According to DFT-HSE06, oxygen replacing nitrogen (O_N) in h-BN in P6_3/mmc, no. 194 (at the measured lattice, charge 0, spin 1/2, about Cs symmetry, nucleus: B with 2 N at 1.47 Å and 1 O at 1.61 Å, with the most spin) has a ¹¹B nuclear quadrupole coupling eQV_zz/h of 2.71 MHz, an EFG asymmetry parameter η of 0.10, an atomic spin population (Voronoi partitioning) of 0.612 electrons, an atomic s spin population ρs (PAW sphere) of 0.074 electrons and a net p-electron spin within the atom's projector augmented-wave sphere of 0.262 electrons.
At the DFT-HSE06 level, boron replacing silicon next to boron replacing silicon (B_Si–B_Si) in beta-Si3N4 in P6_3/m, no. 176 (charge -1, spin 1/2, about Cs symmetry, nucleus: B with 4 N at 1.56 to 1.73 Å, part of the defect, 1.73 Å from the atom with the most spin) shows a ¹¹B nuclear quadrupole coupling eQV_zz/h of 0.82 MHz, an EFG asymmetry parameter η of 0.48, an atomic spin population (Voronoi partitioning) of -0.011 electrons, an atomic s spin population ρs (PAW sphere) of -0.004 electrons and a net p-electron spin within the atom's projector augmented-wave sphere of -0.013 electrons.
According to DFT-HSE06, boron replacing gallium next to boron replacing gallium (B_Ga–B_Ga) in wurtzite GaN in P6_3mc, no. 186 (charge +1, spin 1/2, about C1 symmetry, nucleus: B with 3 N at 1.52 to 1.53 Å, part of the defect, 2.92 Å from the atom with the most spin) has a ¹¹B nuclear quadrupole coupling eQV_zz/h of 3.64 MHz, an EFG asymmetry parameter η of 0.02, an atomic spin population (Voronoi partitioning) of 0.002 electrons and a net p-electron spin within the atom's projector augmented-wave sphere of -0.003 electrons.